Within RPBE//rev-vdW-DF2, dissociation of adsorbed SiFCH3 into SiCH3* and F* on Si-terminated t-MoSi2(112) (tetragonal) is found to have a barrier height from the adsorbed reactant to the transition state of 0.69 eV.
CoSi2(110), Co/Si-terminated: cyclo[CH(SiCl3)CHCHCHCH]* → cyclo[CH(SiCl2)CHCHCHCH]* + Cl* was studied in r2SCAN+rVV10//rev-vdW-DF2 (remark: the same calculation in rev-vdW-DF2 missed its lab check), where its barrier height from the adsorbed reactant to the transition state equals 0.80 eV and its ETS − E(gas-phase reactant) equals -1.01 eV.
Within RPBE//rev-vdW-DF2, the reaction Ru(cyclo[CCHCHCHCH])* → Ru* + cyclo[CCHCHCHCH]* on Ru(10-11) is found to have a barrier height from the adsorbed reactant to the transition state of 0.68 eV.
Mo(CH2CHCH2)(CH2CHCH)(a) → Mo(CH2CHCH2)(a) + CH2CHCH(a) on the molybdenum (110) surface was studied in RPBE//rev-vdW-DF2 (remark: the barrier may be too low, as DFT didn't follow the whole path), where its barrier height from the adsorbed reactant to the transition state equals 1.02 eV.
the reaction Rh(acac)(CO)2* → Rh(acac)(CO)* + CO* on Rh(111) precovered with 6.4 CH3 per nm² (1.57 nm² cell, acac: acetylacetonate) was studied in optB88-vdW//rev-vdW-DF2 (remark: the same calculation in rev-vdW-DF2 missed its lab check on clean surfaces' barriers), where its barrier height from the adsorbed reactant to the transition state equals 0.15 eV, its ETS − E(gas-phase reactant) equals -2.65 eV and its transition-state destabilization relative to the clean surface, both energies referenced to the gas (positive = less stable) equals 0.37 eV.
Within rev-vdW-DF2, BHCl2(a) → BHCl(a) + Cl(a) on the Ir(111) facet (remark: this method missed its lab check) is found to have a barrier height from the adsorbed reactant to the transition state of 0.12 eV and an ETS − E(gas-phase reactant) of -1.19 eV.
RuH2(PF3)(a) → RuH(PF3)(a) + H(a) on the Al-terminated (100) face of RuAl was studied in RPBE//rev-vdW-DF2, where its barrier height from the adsorbed reactant to the transition state equals 1.10 eV.
Within rev-vdW-DF2, the reaction C2H6* → 2 CH3* on Co/Si-terminated CoSi(100) (remark: this method missed its lab check) is found to have a barrier height from the adsorbed reactant to the transition state of 2.20 eV and an ETS − E(gas-phase reactant) of 1.84 eV.
the reaction Al(Me-amd)(CH3)* → Al(Me-amd)* + CH3* on Ni(111) (Me-amd: N,N'-dimethylacetamidinate) was studied in RPBE//rev-vdW-DF2 (remark: the top lies below the separated reactants or products), where its barrier height from the adsorbed reactant to the transition state equals -0.31 eV.
Within r2SCAN+rVV10//rev-vdW-DF2, fluorine loss from adsorbed SiHF2 (SiHF2* → SiHF* + F*) on the Ni/Si-terminated NiSi(010) slab with bulk axes b < a < c (remark: the same calculation in rev-vdW-DF2 missed its lab check) is found to have a barrier height from the adsorbed reactant to the transition state of 0.12 eV.
the decomposition of adsorbed SiH2N(C(CH3)(NCH3))(CH3) to adsorbed Me-amd and SiH2 on Si-terminated MnP-type RhSi(011) (lattice parameters b < a < c) (Me-amd: N,N'-dimethylacetamidinate) was studied in RPBE//rev-vdW-DF2, where its barrier height from the adsorbed reactant to the transition state equals 0.68 eV.
Within rev-vdW-DF2, the reaction SiCl* → Cl* + Si* on Si/Ti-terminated C54-TiSi2(131) (axes a < b < c) (remark: this method missed its lab check; the saddle is mainly another motion than the bond's breaking) is found to have a barrier height from the adsorbed reactant to the transition state of 0.01 eV.
Within r2SCAN+rVV10//rev-vdW-DF2, CH3C(CH)(CH3)NH2(a) → CH3C(CH)CH3(a) + NH2(a) on the copper (111) surface (remark: the same calculation in rev-vdW-DF2 missed its lab check) is found to have a barrier height from the adsorbed reactant to the transition state of 1.20 eV.
the reaction Cu(hfac)(vtms)* → Cu(vtms)* + hfac* on Al-terminated θ-CuAl2(001) precovered with 15.9 Al per nm² (1.83 nm² cell, hfac: hexafluoroacetylacetonate, vtms: vinyltrimethylsilane, SiC5H12) was studied in RPBE//rev-vdW-DF2 (remark: the surface itself rearranges; a bond is so stretched that an adsorbate may be little more than its pieces; an adsorbed state may be short-lived; it may split as it lands; the saddle has no imaginary mode on a rigid slab; the top lies below the separated reactants or products), where its barrier height from the adsorbed reactant to the transition state equals -0.04 eV.
Within RPBE//rev-vdW-DF2, COH* dissociation to OH* and C* over Si-terminated tetragonal WSi2 (112) (remark: the surface itself rearranges) is found to have a barrier height from the adsorbed reactant to the transition state of 1.08 eV.
Within optB88-vdW//rev-vdW-DF2, PF3* -> PF2* + F* on PtSi(011) with Si termination, in the b < a < c setting (remark: the same calculation in rev-vdW-DF2 missed its lab check) is found to have a barrier height from the adsorbed reactant to the transition state of 0.70 eV and an ETS − E(gas-phase reactant) of 0.24 eV.
CNH(a) → CN(a) + H(a) on the Al-terminated (110) face of Al3Ti was studied in optB88-vdW//rev-vdW-DF2 (remark: the same calculation in rev-vdW-DF2 missed its lab check), where its barrier height from the adsorbed reactant to the transition state equals 1.07 eV.
Within r2SCAN+rVV10//rev-vdW-DF2, the reaction Ti(N(CH3)2)Cp(NH)* → Ti(N(CH3)2)(Cp)* + NH* on N/Ti-terminated TiN(100) (remark: the same calculation in rev-vdW-DF2 missed its lab check) is found to have a barrier height from the adsorbed reactant to the transition state of 2.40 eV.
Within r2SCAN+rVV10//rev-vdW-DF2, the reaction cyclo[C(C)CCHCHCH]* → cyclo[CCCHCHCH]* + C* on Al/Ni-terminated NiAl(110) (remark: the same calculation in rev-vdW-DF2 missed its lab check) is found to have a barrier height from the adsorbed reactant to the transition state of 0.87 eV.
SiH2CH3* → CH3* + SiH2* on Si-terminated NiSi2(111) was studied in RPBE//rev-vdW-DF2, where its barrier height from the adsorbed reactant to the transition state equals 1.47 eV.
Within optB88-vdW//rev-vdW-DF2, the splitting of surface-bound PH3 into surface-bound PH2 and one hydrogen adatom on the (001) face of beta-Mo2N terminated by molybdenum and nitrogen (remark: the same calculation in rev-vdW-DF2 missed its lab check; the saddle is mainly another motion than the bond's breaking) is found to have a barrier height from the adsorbed reactant to the transition state of 0.12 eV and an ETS − E(gas-phase reactant) of -1.13 eV.
Within optB88-vdW//rev-vdW-DF2, AlH(CH3)I* → AlHI* + CH3* on Al-terminated Al3Ta(110) (remark: the same calculation in rev-vdW-DF2 missed its lab check; the saddle has no imaginary mode on a rigid slab) is found to have a barrier height from the adsorbed reactant to the transition state of 0.88 eV and an ETS − E(gas-phase reactant) of -1.21 eV.
the formation of cyclo[CCHCHCHCH]* and H* from a chemisorbed Cp ligand on Co(0001) was studied in r2SCAN+rVV10//rev-vdW-DF2 (remark: the same calculation in rev-vdW-DF2 missed its lab check), where its barrier height from the adsorbed reactant to the transition state equals 1.36 eV.
Within rev-vdW-DF2, the decomposition of chemisorbed or physisorbed PF2 to surface-bound PF and F on Al/Ir-terminated IrAl(110) (remark: this method missed its lab check; the saddle has no imaginary mode on a rigid slab; an earlier saddle may be higher) is found to have a barrier height from the adsorbed reactant to the transition state of 0.30 eV.